Simulation summary

At the HSEsol level, the (112̄0) facet of Al₂CS [R3m, #160] (slab thickness = 3.5 Å) shows an electron affinity of 2.77 eV.

According to DFT (PBEsol), the (112̄0) facet of Ga₂AlAsSb₂ [P3m1, #156] (slab thickness = 6.4 Å) has an electron affinity of 4.82 eV.

At the r2SCAN+rVV10 level, a sheet of BiSbSeTe₂ [C2/m, #12] (1-layer-thick film) shows an electron affinity of 4.31 eV.

At the DFT (PBEsol) level, the (001) surface of Nb2HfO6 [P42/mnm] (17.9 Å film) (remark: doubtful: the cells may differ in a second way, such as a distortion that only some of them made, so their differences needn't come from the stated change) shows an electron affinity of 3.70 eV.

According to DFT (PBE), the (0001) facet of indium sulfide (In₂S₃) [R3̄c, #167] (slab thickness = 11.7 Å) has an electron affinity of 5.84 eV.

At the DFT (PBE) level, the (112̄0) facet of zinc silicon nitride (ZnSiN₂) [R3m, #160] (slab thickness = 9.3 Å) shows an electron affinity of 4.27 eV.

At the DFT (PBEsol) level, the (010) facet of alpha-lead fluoride (slab thickness = 5.8 Å) shows an electron affinity of 1.78 eV.

According to r2SCAN+D4, the (001) facet of cubic sodium selenoantimonate (slab thickness = 14.8 Å) has an electron affinity of 4.45 eV.